{"formula": "LaCo₂PtAl₂", "sg": "Cccm, #66", "xc": "PBEsol", "remark": "doubtful: the cell and its end members may not have kept one structure", "ΔE_mix vs. P6/mmm LaPt₃Al₂ and P6/mmm LaCo₃Al₂ [meV atom⁻¹]": -27.54}